Calculated properties

At the r2SCAN+rVV10 level, the etch step (*O)2SiF2 + CF4(g) → (*O)SiF3 + *OCF3 (CF4 breaking the Si-O back bond; once the site has reacted with 1 HF) on amorphous SiO2 with a surface OH density of 4.1 nm⁻² (fourfold-coordinated Si, initially 1.57/1.58 Å from its F neighbors and 1.60/1.61 Å from its O neighbors, 1.61 Å bond dissociates, 1.45 nm² simulation cell) (remark: one patch of a glass that a learned potential made; one site of one small amorphous model; the surface is metastable, as it has a lower form) shows a computed HOMO–LUMO gap of the thin slab before the step, including surface states of 6.33 eV, a computed E_gap (thin slab, incl. surface states, TS) of 2.18 eV and a computed electronic band gap of the product-adsorbed thin slab, with surface states included of 6.34 eV. According to r2SCAN+rVV10, a C atom (in C5H5Ru; bonded to H, 2 C and Ru; one of 5 alike) of the adsorbed product of the step RuCp2 → Ru(C5H5)* + C5H5* on W(110) (clean surface) (adsorption density 0.88 nm⁻²) (remark: the product may have lower forms) has a d(C–H) of 1.08 Å, a shortest C–C bond of 1.42 Å, a C-C bond length (max) of 1.43 Å, a d(C–Ru) of 2.32 Å and a height z (z = 0 at the top heavy atom of the adsorbate-free surface) of 3.8 Å. According to r2SCAN ΔSCF, N on O's site next to interstitial Ga in beta-Ga2O3 in C2/m (charge 0, on the O site with 3 Ga at 1.84 to 1.94 Å, atom: N with 4 Ga at 1.88 to 1.98 Å, part of the defect) (remark: such values missed their lab check) has a ΔEB(N 1s) relative to N_O (q = -1) of 1.17 eV, an initial-state component of the N 1s XPS chemical shift, referenced to nitrogen substituting for oxygen in the -1 charge state of 1.15 eV and a N 1s XPS shift due to final-state effects (referenced to nitrogen substituting for oxygen in the -1 charge state) of 0.02 eV. At the transition-state theory on ωB97M-V//r2SCAN+rVV10 level, the reaction NH2* + H* → NH3(g) (recombinative desorption) at two neighbouring top atoms (Ga-NH2 and Ga-H) on In-substituted GaN(0001) (one In at the closest equivalent top-layer position with no bond to the reaction site, surface otherwise H-covered) (3/4 ML H, 1.05 nm² supercell) (remark: r2SCAN+rVV10 missed its lab check on barriers; the products lie above the transition state) shows a decadic logarithm of the kinetic constant for passing over the barrier, k in s⁻¹, at 700 °C of 4.2, a decadic logarithm of the kinetic constant for passing over the barrier, k in s⁻¹, at 900 °C of 5.6 and a decadic logarithm of the kinetic constant for passing over the barrier, k in s⁻¹, at 1100 °C of 6.6. At the RPBE level, Si substituting for Ni at the Σ3 (111)[1-10] symmetric tilt grain boundary in CsCl-type NiAl (one solute atom per 0.57 nm²) (remark: not checked against measurements) shows a solute binding energy at the most stable site relative to a substitutional site in bulk NiAl, negative if bound of -1.17 eV. At the PBEsol + a wind-force scattering model level, the vacancy-mediated jump of one Hf solute atom into an adjacent vacant Nb site in cubic Nb (niobium metal) in Im-3m (migration path of 2.86 Å, initial-to-final site vector (0.5, 0.5, 0.5) in crystal coordinates) (remark: the same calculation in r2SCAN missed its lab check; its sign is often wrong in transition metals) shows a wind effective charge–resistivity product K for current along the hop direction (negative if the atom is pushed with the electrons) of 72 uOhm cm. At the one-shot HSE06 on r2SCAN+rVV10 orbitals and geometries level, a free-standing (110) film of 8 cation layers cut from polar orthorhombic (Pca21) HfO2 (polar axis c, 2×1 cell, bare) (remark: not checked against measurements; the k-mesh can miss a band edge) shows an E_vac − E_CBM(bulk) averaged over both faces of 0.73 eV. According to LAK on r2SCAN geometries, an O vacancy (charge +1) in a-Ga-Zn-O (cation ratio Ga:Zn = 2:1) (remark: not checked against measurements; a learned potential made the glass; such forms are almost never the stable ones; some sites may ionize in a larger cell) has a second-moment width √M2 of the whole EPR spectrum from In, Ga and H hyperfine couplings (mean value for 24 sites) of 82.4 mT, a total In, Ga and H hyperfine broadening of the ESR signal (1σ), lowest of 24 sites of 25.6 mT, an rms width of the whole ESR spectrum from In, Ga and H hyperfine splittings (largest of 24 sites) of 137.2 mT and a standard deviation (1σ) across 24 sites of the overall rms ESR linewidth from In, Ga and H hyperfine coupling of 30.6 mT. At the optB88-vdW//PBE0-D3(BJ) level, the gas-phase reaction Ta((CH3)3CN)(N(CH3)2)3 → TaH((CH3)3CN)(N(CH3)2)2 + CH3NCH2 (remark: the same calculation in ωB97M-V missed its lab check on main-group barriers; the saddle lies below the separated products) shows a one-step enthalpy of activation, 298 K of 170.1 kJ mol⁻¹. At the transition-state theory on optB88-vdW//r2SCAN+rVV10 level, H2 adsorbed on AlN(0001), with NH2 on three in four of the top Al atoms and NH3 on the rest, carrying the product of Mo(CO)6 → Mo(CO)5* + CO (1.00 nm² cell, gas at 10 Pa) (remark: not checked against measurements; the polar slab has an unscreened field) shows a log10(equilibrium coverage) of the molecularly adsorbed species at 250 °C, as a fraction of sites and with reactions neglected of -6.4. According to HSE06 on r2SCAN geometries, a Ga atom (bonded to 5 O; 2.99 Å from the defect) at an O vacancy holding two H (charge 0; as two H on metals; the missing O was bonded to 2 In, 1 Ga and 1 Zn; nearest metals Ga at 2.1 Å, In at 2.2 Å, Zn at 2.3 Å, In at 2.5 Å and Zn at 3.2 Å) in amorphous InGaZnO4 (remark: such values missed their lab check; a learned potential made the glass) has a ⁷¹Ga quadrupole coupling C_Q (eQV_zz/h) of -18.0 MHz. According to PBEsol on rescaled r2SCAN geometries (VASP), interstitial He atom at an intrinsic stacking fault (ISF) on (111) in cubic AlSb (aluminum antimonide) in F-43m (charge state 0) (remark: not checked against measurements) has a segregation energy at the lowest-energy site in the fault (negative = bound) of -0.111 eV.